{"compound": "a-Sn-Zn-O (Sn:Zn = 1:2) containing an H_i defect", "system": "mean over samples", "method": "DD-PBE0", "remark": "a learned potential made the glass; not checked against measurements; some of its traps are shallow in r2SCAN, and may ionise in a larger cell", "energy separation EC − ET for the +1/-1 transition between the lowest-energy sites of the two charge states [eV]": -0.01}
{"compound": "a-In-W-O (In:W = 14:1) containing an H_i defect", "system": "156-atom sample no. 4", "method": "HISS", "remark": "a learned potential made the glass; not checked against measurements", "energy separation EC − ET for the +1/-1 transition between the lowest-energy sites of the two charge states [eV]": -0.38}
{"compound": "self-trapped holes (a peroxide at charge +2) in amorphous In-Zn oxide (In:Zn = 5:1)", "system": "on atoms within a few Å of an O site at the top of the valence band, originally bonded to Zn at 1.94 Å, In at 2.08 Å, In at 2.11 Å, Zn at 2.18 Å", "method": "r²SCAN", "remark": "a learned potential made the glass; not checked against measurements, and a related check on crystals missed; one site in one model", "trap depth Ec − Et (2+/0) [eV]": 0.34, "trap level Et − Ev (2+/0) [eV]": 0.59}
{"compound": "Pt on Mo's site in free-standing monolayer 2H-MoS2", "method": "r²SCAN+rVV10", "remark": "such values missed their lab check", "trap depth Ec − Et (0/−) [eV]": 0.39}